Computed values

At the DD-r²SCAN level, Zn on Al's site next to Zr on Al's site in α-Al2O3 (space group R-3c) (in its lowest form at each charge) (remark: its two charges lie on unlike sites or axes; not checked against measurements) shows a transition level above valence band (0/-1) of 7.71 eV, a pressure coefficient of the transition level's height above the valence band (0/-1) of 13 meV/GPa and a pressure coefficient of the transition level's depth below the conduction band (0/-1) of 38 meV/GPa.

At the dielectric-dependent range-separated hybrid r²SCAN level, Si on Se's site in free-standing monolayer 1T-ZrSe2 (remark: one charge is never the lowest in HSE06 (negative U); a charge is only barely stable; such values missed their lab check) shows a transition level above valence band (-1/-2) of 1.34 eV, a transition level below conduction band (-1/-2) of 0.48 eV and a transition level relative to the vacuum level (-1/-2) of -5.16 eV.